First-principles data

| Crystal | System | Theory | Remark | Result |
|---|---|---|---|---|
| gaseous SnMe3(NH2) | name: amidotrimethyltin | ωB97M-V//ωB97X-D3(BJ) | the ion is at best metastable | Sn(5p) character of the attached electron's orbital at the anion's equilibrium geometry 35 %; Sn(5s) character of the attached electron's orbital at the anion's equilibrium geometry 16 %; N(2p) character of the attached electron's orbital at the anion's equilibrium geometry 16 %; C(2p) character of the attached electron's orbital at the anion's equilibrium geometry 9 %; H(1s) character of the attached electron's orbital at the anion's equilibrium geometry 6 %; C(2s) character of the attached electron's orbital at the anion's equilibrium geometry 4 % |
| gaseous Sn(vinyl) | name: vinyltin | ωB97M-V//ωB97X-D3(BJ) | - | Sn(5p) character of the attached electron's orbital at the anion's equilibrium geometry 91 %; C(2p) character of the attached electron's orbital at the anion's equilibrium geometry 9 %; rms radius of the anion orbital holding the extra electron after geometry relaxation 2.2 Å |
| gaseous SnMe2(SiH3) | name: dimethyl(silyl)tin | ωB97M-V//ωB97X-D3(BJ) | - | Sn(5p) character of the attached electron's orbital at the anion's equilibrium geometry 55 %; Sn(5s) character of the attached electron's orbital at the anion's equilibrium geometry 21 %; H(1s) character of the attached electron's orbital at the anion's equilibrium geometry 7 %; C(2p) character of the attached electron's orbital at the anion's equilibrium geometry 7 %; Si(3p) character of the attached electron's orbital at the anion's equilibrium geometry 5 %; rms radius of the anion orbital holding the extra electron after geometry relaxation 2.1 Å |
| gaseous SnMeCl | name: chloro(methyl)tin | ωB97M-V//ωB97X-D3(BJ) | - | Sn(5p) character of the attached electron's orbital at the anion's equilibrium geometry 92 %; Cl(3p) character of the attached electron's orbital at the anion's equilibrium geometry 4 %; rms radius of the anion orbital holding the extra electron after geometry relaxation 2.1 Å |
| gaseous SnBr | name: tin monobromide | ωB97M-V//ωB97X-D3(BJ) | - | Sn(5p) character of the attached electron's orbital at the anion's equilibrium geometry 93 %; Br(4p) character of the attached electron's orbital at the anion's equilibrium geometry 6 %; rms radius of the anion orbital holding the extra electron after geometry relaxation 2.1 Å |